Computed values

Formula	Symmetry	Theory	Remark	Formation energy referenced to the P42/mnm phases of PbO$_2$ and HfO$_2$ [meV/atom]
HfPbO$_4$	I4$_1$md	PBEsol	doubtful: the cell and its end members may not have kept one structure	36.72
HfPb$_3$O$_8$	Immm	PBEsol	doubtful: the cell and its end members may not have kept one structure	21.60